{"compound": "FeMn2CoNi8", "space_group": "P-31m", "method": "PBEsol+SOC", "N(E) within ~0.4 eV of E_F [states/eV per atom]": 1.236, "maximum spin magnetic moment on a single atom [μ_B]": 2.842, "maximum magnitude of the site-projected orbital moment [μ_B]": 0.054}
{"compound": "monoclinic Ba2AgB2O6", "space_group": "C2/m, #12", "system": "point defect Si(B), site fraction 1/6", "method": "DFT (PBEsol)", "remark": "doubtful: the average over energy may be far from the value at the Fermi level itself, and can even change the other way", "N(E) within ~0.4 eV of E_F [states/eV per atom]": 0.118}
{"compound": "orthorhombic Ca3Mg2AgTl6Al3", "space_group": "F222, #22", "method": "DFT (LDA)", "N(E) within ~0.4 eV of E_F [states/eV per atom]": 0.318}
{"compound": "tetragonal BaMgGa3", "space_group": "I-4m2, #119", "system": "point defect B(i)⁰, supercell size: 25 atoms", "method": "HSEsol", "N(E) within ~0.4 eV of E_F [states/eV per atom]": 0.296}
{"compound": "IrCo2Ni2Al5", "space_group": "P4mm", "system": "neutral Ir-on-Ni antisite (next to 8 Al, 1 Co, 1 Ir and 4 Ni), 40-atom cell", "method": "DFT (PBEsol)", "N(E) within ~0.4 eV of E_F [states/eV per atom]": 0.433, "spin polarization around the Fermi energy [%]": 8.94, "net spin magnetic moment per cell [μ_B]": 3.492, "maximum spin magnetic moment on a single atom [μ_B]": 0.513}
{"compound": "tetragonal WPt6In", "space_group": "P4/mmm, #123", "system": "point defect Ga(In), site fraction 1/4", "method": "r2SCAN+SOC", "N(E) within ~0.4 eV of E_F [states/eV per atom]": 0.581}
{"compound": "tetragonal SrZnSb2", "space_group": "P4/nmm, #129", "method": "r2SCAN+SOC", "remark": "doubtful", "N(E) within ~0.4 eV of E_F [states/eV per atom]": 0.145}
{"compound": "beta′-Mg9Si5", "system": "point defect Sb(Mg) (11-fold site), site fraction 1/18", "method": "MS-PBEl", "N(E) within ~0.4 eV of E_F [states/eV per atom]": 0.141}
{"compound": "NiAs-type aluminum phosphide", "system": "point defect Au(Al), site fraction 1/18", "method": "DFT (r2SCAN)", "N(E) within ~0.4 eV of E_F [states/eV per atom]": 0.185}
{"compound": "orthorhombic Cr3GaC", "space_group": "Cmcm, #63", "system": "point defect V(Ga)⁰, supercell size: 30 atoms", "method": "DFT (PBEsol)", "remark": "doubtful", "N(E) within ~0.4 eV of E_F [states/eV per atom]": 0.987, "spin polarization around the Fermi energy [%]": 5.54, "net spin magnetic moment per cell [μ_B]": 3.153, "maximum spin magnetic moment on a single atom [μ_B]": 0.953}
{"compound": "tetragonal Ba2Au3Zn4Ge", "space_group": "P-4m2, #115", "system": "point defect Au(Zn)⁰ (site 1 of 3), supercell size: 30 atoms", "method": "HISS", "N(E) within ~0.4 eV of E_F [states/eV per atom]": 0.344}
{"compound": "hexagonal UFe3B2", "space_group": "P6/mmm, #191", "system": "point defect V(Fe)⁰, supercell size: 36 atoms", "method": "DFT (PBEsol)", "N(E) within ~0.4 eV of E_F [states/eV per atom]": 0.868}
{"compound": "tetragonal RuCu4Al10", "space_group": "I4/mmm, #139", "system": "point defect V(Al)⁰ (site 2 of 3), supercell size: 30 atoms", "method": "DFT (r2SCAN)", "N(E) within ~0.4 eV of E_F [states/eV per atom]": 0.372}
{"compound": "D022 NbPd3", "space_group": "I4/mmm, #139", "system": "point defect In(Nb), site fraction 1/9", "method": "DFT (r2SCAN)", "N(E) within ~0.4 eV of E_F [states/eV per atom]": 0.460}
{"compound": "cubic Mg7In", "space_group": "Fm-3m, #225", "system": "point defect V(Mg)⁰ (next to 12 Mg), supercell size: 64 atoms", "method": "DFT (r2SCAN)", "N(E) within ~0.4 eV of E_F [states/eV per atom]": 0.395}
{"compound": "orthorhombic Sr8Cu7Pd", "space_group": "Amm2, #38", "system": "small pair separation", "method": "hybrid DFT (HSE06)", "N(E) within ~0.4 eV of E_F [states/eV per atom]": 0.487}